{"compound": "an adlayer of OH on Ir(100)", "system": "1.19 nm² cell", "method": "optB88-vdW//rev-vdW-DF2", "mean formation energy per adsorbate at 0.8 per nm², against H₂O(g) and H₂(g) [eV]": -0.39, "mean formation energy per adsorbate at 5.0 per nm², against H₂O(g) and H₂(g) [eV]": -0.55, "mean formation energy per adsorbate at 6.7 per nm², against H₂O(g) and H₂(g) [eV]": -0.57, "mean formation energy per adsorbate at 11.8 per nm², against H₂O(g) and H₂(g) [eV]": -0.30, "mean formation energy per adsorbate at 13.4 per nm², against H₂O(g) and H₂(g) [eV]": -0.22, "mean formation energy per adsorbate at 14.3 per nm², against H₂O(g) and H₂(g) [eV]": -0.10}
{"compound": "Rh(100) slab with a CH₃C adsorbate layer", "system": "1.16 nm² cell", "method": "rev-vdW-DF2", "remark": "a forced packing, past saturation", "mean formation energy per adsorbate at 11.2 per nm², against CH₄(g) and H₂(g) [eV]": 1.80, "mean formation energy per adsorbate at 12.0 per nm², against CH₄(g) and H₂(g) [eV]": 2.14}